Simulation summary

At the finite-field PBEsol level, those unreacted O-H bonds that were held in place (4 per cell) around the step O-H* + ZnEt2 → O-ZnEt* + C2H6 on hydroxylated monoclinic HfO₂(1̄11) with terminal and bridging OH densities of 2.3 and 2.3 nm⁻² respectively (simulation cell of 1.3 nm²) (remark: not checked against measurements; the product may have lower forms; each bond is taken as a local mode) shows a total IR absorption intensity of these bonds' stretches in the step's product state (E-field along the surface normal) of 81 km/mol.

At the finite-field PBEsol level, those unreacted O-H bonds that were held in place (2 per cell) around the step O-H* + HfCl4 → O-HfCl3* + HCl on AlN(10-10), with one OH on each top Al and one H on each top N (0.9 nm² cell) (remark: not checked against measurements; the product may have lower forms; each bond is taken as a local mode) shows a total IR absorption intensity of these bonds' stretches in the step's product state (E-field along the surface normal) of 26 km/mol.

At the finite-field PBEsol level, those unreacted O-H bonds that were held in place (7 per cell) around the step O-H* + SiMe3(NMe2) → O-SiMe3* + HNMe2 on β-Si₃N₄(0001) functionalized with OH at 6.0/nm² and NH at 6.0/nm² (simulation cell of 1.5 nm²) (remark: not checked against measurements; the product may have lower forms; each bond is taken as a local mode) shows a total IR absorption intensity of these bonds' stretches in the step's product state (E-field along the surface normal) of 126 km/mol.

According to finite-field PBEsol, those unreacted O-H bonds that were held in place (5 per cell) around the step O-H* + HfCp(NMe2)3 → O-Hf(NMe2)3* + CpH on hydroxylated α-cristobalite SiO₂(101) (single silanols, 4.9 OH/nm²) (simulation cell of 1.6 nm²) (remark: not checked against measurements; each bond is taken as a local mode) has a sum of the infrared intensities of their stretching vibrations before the step, for light polarized along the surface normal of 35 km/mol.